First-principles data

[r²SCAN] AlVO3(0001) surface (R-3), film thickness 18.2 Å: electron work function = 3.5 eV
[PBEsol0] Cs2S3 (Cmc21), As substituting for S (7-fold site), 5.56% As (remark: doubtful): calculated widest gap in the density of states around E_F = 2.278 eV
[GGA-PBEsol] Si7Ge5N16 (P1), Sb substituting for Ge (site 1 of 5), 1 in 5 (remark: doubtful): substitution energy E_sub = 3.6 eV
[PBE+D3(BJ)] Sn2Hf2S3Te5 (Pm): mean density of states in a window of roughly ±0.4 eV centred on E_F = 0.336 states/eV per atom
[r²SCAN] NiFeI4 (P21/m), nanosheet, 1 ML: electron affinity (EA) = 5.0 eV
[PBE+D3(BJ)] tetragonal iron(II) telluride (P4/nmm), nanosheet, 3-layer stack: mean density of states in a window of roughly ±0.2 eV centred on E_F = 0.585 states/eV per atom, degree of spin polarisation around E_F = 12.84 %, maximum atom-resolved spin moment = 2.097 Bohr magnetons
[LDA] Mo2WTaSe8 (P-6m2): mean density of states in a window of roughly ±0.4 eV centred on E_F = 0.196 states/eV per atom
[GGA-PBEsol] Ru3Ta2Ti(1 0 1) surface (P4/mmm), film thickness 11.6 Å: electron work function = 4.2 eV
[GGA-PBE] K2AgBi (Cmcm): lattice parameter a = 10.80 angstrom, lattice constant b = 8.478 angstrom, c-axis lattice parameter = 6.481 angstrom, volumetric mass density = 4.422 g cm⁻³, mean nearest-neighbour (NN) spacing = 3.238 angstrom, average nearest-neighbor distance around K (CN = 15) = 4.001 angstrom
[WC] Sn2SeS (P4/mmm): mean atomic volume = 25 Å3/atom
[MACE-MPA-0 (machine-learned potential)] SnZnMgGeO6 (R3): compression modulus = 129 GPa
[LDA] Rb2O6IBr (R3m), neutral I interstitial, relative to the pure elements, supercell of 30 atoms (remark: doubtful: it includes the strain energy of another functional's geometry): E_f = 0.8 eV